compound & space group & system & method & remark & result \\
\hline
triclinic SnZnCu$_2$O$_4$ & No. 1 & - & BLYP & doubtful & hole effective mass (harmonic mean over directions) 3.031 m0 \\
rhombohedral MnZnNa$_2$Cl$_6$ & No. 146 & - & GGA-PBEsol & doubtful & hole effective mass (harmonic mean over directions) 1.310 m0 \\
CO2-III & Cmce & +1.2% uniaxial strain along [100] & PBEsol+D3 & - & hole effective mass (harmonic mean over directions) 2.646 m0 \\
Li2SrGeSe4 & I-42m & at 1 GPa & DFT-LDA & - & hole effective mass (harmonic mean over directions) 0.536 m0 \\
monoclinic InSH & No. 6 & -1% uniaxial strain along [001] & rev-vdW-DF2 & - & hole effective mass (harmonic mean over directions) 2.276 m0; strain energy per atom 0.436 meV atom⁻¹; uniaxial tensile stress (negative in compression) -0.527 GPa \\
rhombohedral Sn$_2$PbBaO$_6$ & No. 155 & - & r²SCAN & - & hole effective mass (harmonic mean over directions) 2.058 m0 \\
hexagonal K$_2$Cs$_4$SbP & No. 187 & - & HSE & doubtful & hole effective mass (harmonic mean over directions) 1.383 m0 \\
monoclinic Zn$_4$Mg$_6$Se$_2$TeS$_7$ & No. 6 & - & GGA-PBEsol & - & hole effective mass (harmonic mean over directions) 0.513 m0 \\
monoclinic C$_6$Cl$_4$S$_4$ & No. 14 & - & mBEEF & - & hole effective mass (harmonic mean over directions) 3.176 m0 \\
cubic RhZrLiSi & No. 216 & - & r2SCAN-L & - & hole effective mass (harmonic mean over directions) 0.982 m0 \\
Rb$_2$LiPF$_6$ & Fm-3m, cubic & - & GGA-PBEsol & doubtful & hole effective mass (harmonic mean over directions) 2.521 m0 \\
tetragonal AlGaCu$_2$S$_4$ & No. 82 & - & GGA-PBEsol & - & hole effective mass (harmonic mean over directions) 0.501 m0 \\
trigonal Zn$_5$PbSe$_2$Te$_4$ & No. 156 & on the lattice of HgZn5Se2Te4 & GGA-PBEsol & - & hole effective mass (harmonic mean over directions) 0.349 m0 \\
monoclinic C$_{31}$H$_{19}$N$_3$ & No. 9 & -1.5% biaxial strain in the (001) plane, other dimensions held & rVV10 & - & hole effective mass (harmonic mean over directions) 3.376 m0; strain energy per atom 0.482 meV atom⁻¹; mean biaxial stress (tension positive) -0.557 GPa \\
Pb2SnS2Te & P-3m1 & - & r²SCAN & doubtful & hole effective mass (harmonic mean over directions) 0.106 m0 \\
tetragonal ZnBa$_3$P$_2$O & No. 123 & - & HLE17 & - & hole effective mass (harmonic mean over directions) 0.526 m0 \\
orthorhombic In$_2$O$_3$ & No. 36 & +3% biaxial strain in the (001) plane, other dimensions held & GGA-PBEsol & doubtful & hole effective mass (harmonic mean over directions) 2.737 m0 \\
triclinic Zn$_2$PbMg$_3$S$_6$ & No. 1 & on the lattice of Mg3HgZn2S6 & r²SCAN & - & hole effective mass (harmonic mean over directions) 1.005 m0 \\
monoclinic C$_2$H$_6$Zn & No. 14 & at 2 GPa & r2SCAN+D4 & doubtful & hole effective mass (harmonic mean over directions) 1.841 m0 \\
ScInTeS5 & P1 & - & MS1 & - & hole effective mass (harmonic mean over directions) 1.444 m0 \\
monoclinic PS$_2$ & No. 12 & on the lattice of AsS2 & r2SCAN+D3(BJ) & - & hole effective mass (harmonic mean over directions) 0.316 m0 \\
monoclinic C$_{10}$H$_{24}$P$_2$O$_4$ & No. 12 & - & DFT-LDA & doubtful & hole effective mass (harmonic mean over directions) 3.154 m0 \\
trigonal GeSi$_5$ & No. 164 & +2% uniaxial strain along [0001], other dimensions held & r²SCAN & - & hole effective mass (harmonic mean over directions) 0.199 m0; strain energy per atom 4.951 meV atom⁻¹; uniaxial tensile stress (negative in compression) 3.867 GPa \\
C4H6 & C2/m & - & r2SCAN+D3(BJ) & doubtful & hole effective mass (harmonic mean over directions) 1.319 m0 \\